First-principles data

* V2Zn3O8 (Cmce): r²SCAN+rVV10 density 4.97 g/cm³, energy above competing phases -19 meV/atom, cohesive energy 5.09 eV/atom; vs measured: density 5000 kg/m³, or 5 g/cm³
* CdK4P2 (R-3m): r2SCAN meta-GGA formation energy -0.5 eV per atom